formula  symmetry  system  expt.  functional  result
TiPtSi  F-43m  temperature: 300  -  Boltzmann equation in r²SCAN+rVV10  mean lattice thermal conductivity at 300 K by the Boltzmann equation in r2SCAN 30.37 W/(m K); lattice thermal conductivity in its worst direction at 300 K by the Boltzmann equation in r2SCAN 30.37 W/(m K); ratio of the best direction's lattice thermal conductivity to the worst's at 300 K by the Boltzmann equation in r2SCAN 1.00; mean width of the phonons, as a share of their frequency, in r2SCAN with dispersion forces at 300 K 0.4 %; share of the lattice thermal conductivity that is tunnelling between modes at 300 K by the Boltzmann equation in r2SCAN 0.78 %
Mg2AsI6F  P-1  -  -  DFT-HSE06  formation energy -1.11 eV per atom
Ca2SnSiO4I2  P-1  -  -  r²SCAN+rVV10  shear modulus 16 GPa; Young's modulus 41 GPa
2H-SiC  P63mc  carriers: holes, per-atom: 0.05  SiC (phase not stated): superconducting temperature = 1.4 K (B-doped)  DFT-r2SCAN  superconducting temperature with 0.05 holes per atom in r2SCAN 0.0 K; superconducting temperature by anisotropic theory with 0.05 holes per atom in r2SCAN 0.0 K; electron-phonon coupling λ with 0.05 holes per atom in r2SCAN 0.24; logarithmic mean energy of the phonons that couple with 0.05 holes per atom in r2SCAN 57.1 meV